Simulation summary

compound, symmetry, functional, result
ScOF, P21/m, r2SCAN meta-GGA, density ρ 3.87 g/cm³; energy relative to the most stable decomposition products 30 meV atom⁻¹; E_coh 6.63 eV atom⁻¹
LiC5, C2/m, r2SCAN meta-GGA, density ρ 2.24 g/cm³; energy relative to the most stable decomposition products 19 meV atom⁻¹; E_coh 6.62 eV atom⁻¹; density of states at the Fermi energy 0.16 per eV per atom
Na2Sr2N, P-3m1, r2SCAN meta-GGA, density ρ 2.32 g/cm³; energy relative to the most stable decomposition products 9 meV atom⁻¹; E_coh 2.51 eV atom⁻¹; density of states at the Fermi energy 0.38 per eV per atom
Pb4Cu2O5, C2/c, r²SCAN+U, density ρ 8.45 g/cm³
Cu3ZnMnS5, R3m, r2SCAN meta-GGA, density ρ 4.26 g/cm³; energy relative to the most stable decomposition products 34 meV atom⁻¹; E_coh 3.68 eV atom⁻¹; density of states at the Fermi energy 0.50 per eV per atom
Sr2AgSc2Ge2VO12, C2/c, r2SCAN meta-GGA, density ρ 4.60 g/cm³; energy relative to the most stable decomposition products 64 meV atom⁻¹; E_coh 5.73 eV atom⁻¹
LiNiGa2, Fm-3m, r2SCAN meta-GGA, density ρ 6.84 g/cm³; energy relative to the most stable decomposition products 17 meV atom⁻¹; E_coh 3.36 eV atom⁻¹; density of states at the Fermi energy 0.23 per eV per atom
In2AlF9, P321, r2SCAN meta-GGA, density ρ 3.85 g/cm³; energy relative to the most stable decomposition products 27 meV atom⁻¹; E_coh 4.49 eV atom⁻¹